Calculations on an inhibitor layer of butanethiol (bound by BuSH + OH* → C4H9S* + H2O) on hydroxylated (-111) surface of monoclinic ZrO2, with 4.5 bridging OH groups per nm² (supercell area 1.33 nm², surface density 0.8 molecules per nm²) with r²SCAN+rVV10 yield a mean d_S-Zr at the adsorbate-surface interface of 2.75 Å, an average Bader partial charge of the largest surface-bound fragment of a molecule of -0.62 e and a change in cell dipole moment relative to the uninhibited surface, positive with the positive end outward of -0.03 e Å.